ordered In0.5Ga0.25Al0.25P (space group Cm, No. 8), neutral P(Ga) (site 1 of 2), pure-element reservoirs, 32-atom supercell by r2SCAN+rVV10 (remark: doubtful: it includes the strain energy of another functional's geometry) -> energy of formation 2.90 eV
ordered In0.5Al0.5N (space group R-3m, No. 166), neutral In(Al), pure-element reservoirs, 28-atom supercell by TPSS (remark: doubtful: it includes the strain energy of another functional's geometry) -> energy of formation 3.68 eV
ordered W0.25Mo0.75 (space group P4/mmm, No. 123), neutral H(i), W-rich case, periodic cell with 32 atoms by DFT (r2SCAN) (remark: doubtful: it includes the strain energy of another functional's geometry) -> energy of formation 0.77 eV
marcasite-type RuSb2 (space group Pnnm), neutral Sb vacancy, under -2.4% of biaxial strain in the (001) plane, 24-atom cell, Sb-rich by DFT-PBE -> energy of formation 2.90 eV
K6Si2O7 (space group P21/c, No. 14), neutral H(i), pure-element reservoirs, 30-atom supercell by DFT-PBEsol (remark: doubtful: it includes the strain energy of another functional's geometry) -> energy of formation 1.80 eV
ordered HfGe0.5Si0.5O4 (space group I-4, No. 82), neutral V(Hf) (site 1 of 2), pure-element reservoirs, 24-atom supercell by MACE-MPA-0 (machine-learned potential) -> energy of formation 16.75 eV
Co3Al2GeO8 (space group Imm2, No. 44), neutral V(O) (next to 2 Al and 2 Co), pure-element reservoirs, 28-atom supercell by DFT-PBEsol -> energy of formation 4.80 eV
ordered Hf0.75Zr0.25 (space group Pmm2, No. 25), neutral V(Hf) (site 3 of 3), Hf-rich case, periodic cell with 32 atoms by MACE-MPA-0 (machine-learned potential) -> energy of formation 2.43 eV
CdZn3S4 (space group P3m1), neutral S vacancy (site 1 of 4), 32-atom cell, from the pure elements by PET-OMat-S+D3(BJ) (machine-learned potential) -> energy of formation 3.95 eV
rock-salt AlAs, neutral V(As), Al-rich case, periodic cell with 54 atoms by DFT-PBEsol (remark: doubtful) -> energy of formation 0.79 eV
AlBAs2 (space group I212121), neutral Al vacancy (site 2 of 2), 32-atom cell, from the pure elements by DFT-PBEsol -> energy of formation 2.22 eV
β-Ge3N4 (space group P63/m), neutral O interstitial, 28-atom cell, Ge-rich by DFT-PBEsol -> energy of formation 0.96 eV
6H-SiC (space group P63mc, No. 186), neutral Cu(i), Si-rich case, periodic cell with 48 atoms by WC (remark: doubtful: it includes the strain energy of another functional's geometry) -> energy of formation 5.57 eV
MgZn4O5 (space group R3m), neutral O vacancy (site 4 of 5), 30-atom cell, from the pure elements by DFT (r2SCAN) -> energy of formation 4.15 eV
HfTi5N6 (space group P-3m1), neutral Ti vacancy (site 3 of 3), 48-atom cell, from the pure elements by DFT-PBEsol -> energy of formation 3.69 eV
FePtNi6 (space group P4/mmm, No. 123), neutral V(Ni) (next to 4 Fe and 8 Ni), pure-element reservoirs, 32-atom supercell by DFT-PBE -> energy of formation 1.66 eV
InN (space group I4/mmm, No. 139), neutral In(i), in-plane strain: -0.75% biaxial, plane: (001), cell size: 32 atoms, μ_In at the In-rich limit by PET-OMAD-S (machine-learned potential) -> energy of formation 6.94 eV
ordered W0.5Mo0.5SSe (space group P3m1, No. 156), neutral V(Se) (next to 3 W), pure-element reservoirs, 24-atom supercell by PBE+D3(BJ) -> energy of formation 2.95 eV
Hf2CSn MAX phase, neutral V(C), pure-element reservoirs, 32-atom supercell by DFT-PBEsol -> energy of formation 3.46 eV
KLi2PS4 (space group I-42m, No. 121), neutral Li(P), pure-element reservoirs, 32-atom supercell by DFT (LDA) -> energy of formation 3.28 eV
L21 Co2FeSi, neutral Fe(Co), pure-element reservoirs, 32-atom supercell by MACE-MPA-0 (machine-learned potential) -> energy of formation -0.04 eV
BeO (space group P42/mnm), neutral Be vacancy, 32-atom cell, O-rich by DFT (r2SCAN) -> energy of formation 3.37 eV
Rb2MnTe2 (space group C2/c), neutral Rb vacancy, 30-atom cell, from the pure elements by PET-OMat-S (machine-learned potential) -> energy of formation 1.80 eV
CdSiH6 (space group R-3, No. 148), neutral V(Cd), pure-element reservoirs, 32-atom supercell by DFT-PBEsol (remark: doubtful: it includes the strain energy of another functional's geometry) -> energy of formation 1.65 eV
K2GeF6 (space group P-3), neutral F interstitial, 27-atom cell, from the pure elements by DFT-PBEsol -> energy of formation 1.11 eV
Ga2AlAs2Sb (space group Imm2, No. 44), neutral V(Ga) (next to 4 As), pure-element reservoirs, 30-atom supercell by SevenNet-l3i5 (machine-learned potential) -> energy of formation 1.91 eV
WMoSe3Te (space group P3m1), neutral Se vacancy (site 3 of 3), 24-atom cell, from the pure elements by PBE+D3(BJ) -> energy of formation 3.25 eV
ordered Hf0.5Zr0.5C (space group R-3m, No. 166), neutral V(Hf), +1% equibiaxial strain in (0001) ∥ cubic {111}, supercell size: 32 atoms, pure elemental reservoirs by DFT (r2SCAN) -> energy of formation 10.01 eV
SiGe5N8 (space group Pm), neutral Cu interstitial, 28-atom cell, from the pure elements by DFT-PBEsol -> energy of formation 3.26 eV
TaW2MoN4 (space group P3m1, No. 156), neutral W(Mo), pure-element reservoirs, 32-atom supercell by PET-MAD-S 1.6 (machine-learned potential) -> energy of formation 0.34 eV
M'-YTaO4 (space group P2/c), neutral O vacancy (3-fold site), 24-atom cell, from the pure elements by r2SCAN+rVV10 -> energy of formation 7.01 eV
zinc-blende GaP, neutral P(Ga), Ga-rich case, periodic cell with 32 atoms by MS2 (remark: doubtful: it includes the strain energy of another functional's geometry) -> energy of formation 4.17 eV